First-principles data

crystal  symmetry  system  functional  remark  result
ScNi2Zn10  P-1, no. 2  -  HSE03  -  electronic DOS in a window of about ±0.4 eV centered on the Fermi energy 0.343 states/eV per atom
V3CoNi2  P4/mmm, no. 123  (110) surface, film thickness 8.9 Å  PBEsol  -  surface energy 3.0 J/m2
Mn6CN2  P-31m, no. 162  -  optPBE-vdW  -  electronic DOS in a window of about ±0.2 eV centered on the Fermi energy 0.810 states/eV per atom; spin polarization P close to the Fermi level 10.02 %; largest single-site spin moment (m_max) 1.809 Bohr magnetons
rocksalt mercuric telluride  -  -  HSE06  -  electronic DOS in a window of about ±0.4 eV centered on the Fermi energy 0.430 states/eV per atom
CuAu-ordered CuInS2  P-4m2  Ag substituting for Cu, 25% Ag  LDA  -  calculated HOMO-LUMO gap 0.000 eV
Hg3Zn3S4Se2  Pmm2, no. 25  tellurium replacing sulfur (TeS) (site 1 of 4), on 1 of 8 sublattice sites  HSE06  -  calculated maximum gap around the Fermi energy 0.963 eV; calculated HOMO-LUMO gap 0.963 eV
CaSc2Pd2  P4/mbm  neutral Ca vacancy, 30-atom cell, from the pure elements  PBEsol  -  formation energy E_f 1.1 eV
Nb2CuAl3  P6_3/mmc, no. 194  -  PBEsol  -  electronic DOS in a window of about ±0.4 eV centered on the Fermi energy 0.370 states/eV per atom
Pt4Ni3  R3  -  r²SCAN  -  electronic DOS in a window of about ±0.4 eV centered on the Fermi energy 1.019 states/eV per atom; spin polarization P close to the Fermi level -52.00 %; largest single-site spin moment (m_max) 0.989 Bohr magnetons
Cd2Zn3S2Se3  Cm, no. 8  neutral zinc-site vacancy (VZn) (next to 3 S and 1 Se), 30 atoms per supercell, pure elements as reference  HSE06  doubtful: it includes the strain energy of another functional's geometry  formation energy E_f 4.8 eV
Ag3Zn3Al2  C2/m, no. 12  -  MACE-MPA-0 (machine-learned potential)  -  lowest optical phonon frequency at Γ (imaginary shown as negative) 15.52 cm⁻¹
La2Au  Pnma  (001) surface, 18.8 Å film  HSE03  doubtful: it includes the strain energy of another functional's geometry  surface energy 0.8 J/m2
Ti2CoAl  R3m, no. 160  (11-20) surface, film thickness 8.5 Å  LDA  -  magnetic moment 0.0 Bohr magnetons per atom
BaMg4In8  C2/m  neutral Mg vacancy, 26-atom cell, from the pure elements  LDA  doubtful: it includes the strain energy of another functional's geometry  formation energy E_f 0.8 eV
cubic gallium(III) antimonide  -  iridium replacing gallium (IrGa), on 1 of 16 sublattice sites  r²SCAN  -  a-axis lattice constant 6.124 Å; average bond length at the dopant site (4 nearest neighbors) 2.544 Å; lattice volume change on a per-atom basis -0.378 %
KLiS  P63/mmc  Bi substituting for S, 1 in 8  r²SCAN  -  a-axis lattice constant 4.266 Å; lattice constant c 9.257 Å; average bond length at the dopant site (3 nearest neighbors) 2.769 Å; lattice volume change on a per-atom basis 6.977 %